Computed values

DFT (LDA) run on In2NP in P3m1, (11-20) surface, 9.7 Å film finished: IP = 5.30 eV